Calculated properties

1. cubic Ba3NF3 (Pm-3m, No. 221): TASK electron effective mass m* 0.54 mₑ
2. trigonal KSbS2 (P-3m1, No. 164): HISS electron effective mass m* 0.25 mₑ
3. tetragonal CsRbCdZrO4 (I-4, No. 82): optB88-vdW electron effective mass m* 0.52 mₑ
4. tetragonal ZnAlBTe4 (I-4, No. 82): r²SCAN electron effective mass m* 0.83 mₑ
5. monoclinic YBiS2Se (P2/m, No. 10): GLLB-SC electron effective mass m* 0.35 mₑ
6. BaCa2Br6 (P-31m): TASK electron effective mass m* 1.13 mₑ
7. monoclinic Fr2CsHF2 (C2/m, No. 12): r²SCAN electron effective mass m* 0.42 mₑ
8. rhombohedral Ga5AlP2As4 (R3, No. 146): GAM electron effective mass m* 0.08 mₑ
9. RbSc2F7 (Cmmm): r²SCAN electron effective mass m* 2.51 mₑ
10. orthorhombic yttrium orthotantalate (YTaO4) (Cmc21, No. 36): r²SCAN+rVV10 (remark: doubtful) electron effective mass m* 1.70 mₑ
11. monoclinic Cd2Si2P3As (C2, No. 5): DFT-LDA electron effective mass m* 0.33 mₑ
12. orthorhombic Zn4S2SeTe (Amm2, No. 38): r²SCAN electron effective mass m* 0.16 mₑ
13. Zn2SnSiAs4 (I-42m): TASK electron effective mass m* 0.17 mₑ
14. RaSrBiAsO6 (R3): r²SCAN electron effective mass m* 0.33 mₑ
15. triclinic W3Te2S4 (P1, No. 1): r²SCAN+rVV10 electron effective mass m* 0.69 mₑ
16. orthorhombic InAl2P3 (Imm2, No. 44), keeping the InAl2As3 lattice: GGA-PBEsol electron effective mass m* 0.11 mₑ